{"formula": "amorphous SiO2 with 4.1 OH per 100 Å² of surface", "case": "tricarbonyl(trimethylenemethane)ruthenium adsorbed on a full inhibitor layer of trimethoxy(phenyl)silane (bound by SiPh(OMe)3 + H* → SiC8H11O2* + CH4O; 2.1 per nm²), 1.45 nm² cell, gas at 10 Pa", "xc": "transition-state theory on ωB97M-V//r2SCAN+rVV10", "remark": "not checked against measurements; one patch of a glass that a learned potential made; the slab has a lower form; with estimated vibrations", "log₁₀ of the equilibrium fractional surface coverage of the undissociated molecule at 250 °C, reactions excluded": -7.4}
{"formula": "bare Ru(0001)", "case": "HfCl4 adsorbed on a full inhibitor layer of pyridine (bound by pyridine → pyridine*; 2.5 per nm²), less one molecule per cell,, 1.57 nm² cell, gas at 10 Pa", "xc": "transition-state theory on rev-vdW-DF2//r2SCAN+rVV10", "remark": "not checked against measurements; with estimated vibrations", "log₁₀ of the equilibrium fractional surface coverage of the undissociated molecule at 250 °C, reactions excluded": 0.0}
{"formula": "W(110) (clean surface)", "case": "MoO2Cl2 adsorbed on a full inhibitor layer of trimethoxy(propyl)silane (bound by Si(nPr)(OMe)3 → SiC5H13O2* + CH2O* + ½ H2; 2.0 per nm²), 1.48 nm² cell, gas at 10 Pa", "xc": "transition-state theory on rev-vdW-DF2//r2SCAN+rVV10", "remark": "not checked against measurements; the adsorbed precursor is ionized, so this holds only at about one per cell; the reference layer relaxed to a lower form; with estimated vibrations", "log₁₀ of the equilibrium fractional surface coverage of the undissociated molecule at 400 °C, reactions excluded": -5.6}
{"formula": "amorphous Al2O3 with 7.2 OH per nm²", "case": "dicarbonyl(methylcyclopentadienyl)(nitrosyl)molybdenum adsorbed on a full inhibitor layer of acetic acid (bound by AcOH + OH* → C2H3O2* + H2O; 5.4 per nm²), less one molecule per cell,, 1.11 nm² cell, gas at 10 Pa", "xc": "transition-state theory on HSE06-D3(BJ)//r2SCAN+rVV10", "remark": "not checked against measurements; one patch of a glass that a learned potential made; the reference layer relaxed to a lower form; the slab has a lower form; with estimated vibrations", "log₁₀ of the equilibrium fractional surface coverage of the undissociated molecule at 250 °C, reactions excluded": -5.5}
{"formula": "β-Si3N4(0001) with 6.0 OH and 6.0 NH per nm²", "case": "bis(cyclopentadienyl)ruthenium adsorbed, 1.50 nm² cell, gas at 10 Pa", "xc": "transition-state theory on optB88-vdW//r2SCAN+rVV10", "remark": "not checked against measurements; the slab has a lower form", "log₁₀ of the equilibrium fractional surface coverage of the undissociated molecule at 250 °C, reactions excluded": -6.4}
{"formula": "bare TiN(100)", "case": "SiH2I2 adsorbed, 1.16 nm² cell, gas at 10 Pa", "xc": "transition-state theory on r2SCAN+rVV10", "remark": "not checked against measurements", "log₁₀ of the equilibrium fractional surface coverage of the undissociated molecule at 250 °C, reactions excluded": 0.0}
{"formula": "Mo(110) (clean surface)", "case": "MoCl5 adsorbed on a full inhibitor layer of methanethiol (bound by MeSH → CH3S* + ½ H2; 7.8 per nm²), less one molecule per cell,, 1.54 nm² cell, gas at 10 Pa", "xc": "transition-state theory on r2SCAN+rVV10", "remark": "not checked against measurements; each molecule is taken to wait as the bound ion; the adsorbed precursor is ionized, so this holds only at about one per cell; with estimated vibrations", "log₁₀ of the equilibrium fractional surface coverage of the undissociated molecule at 400 °C, reactions excluded": 0.0}
{"formula": "amorphous HfO2 with 6.7 OH per 100 Å² of surface", "case": "(tert-butyl)phosphine adsorbed, 1.19 nm² cell, gas at 10 Pa", "xc": "transition-state theory on HSE06-D3(BJ)//r2SCAN+rVV10", "remark": "not checked against measurements; one patch of a glass that a learned potential made", "log₁₀ of the equilibrium fractional surface coverage of the undissociated molecule at 250 °C, reactions excluded": -1.9}
{"formula": "Cu(111) (clean surface)", "case": "(cyclopentadienyl)tris(dimethylamido)hafnium adsorbed on a full inhibitor layer of iodoethane (bound by EtI → C2H5* + I*; 2.7 per nm²), less one molecule per cell,, 1.48 nm² cell, gas at 10 Pa", "xc": "transition-state theory on optB88-vdW//r2SCAN+rVV10", "remark": "not checked against measurements; with estimated vibrations", "log₁₀ of the equilibrium fractional surface coverage of the undissociated molecule at 250 °C, reactions excluded": -4.2}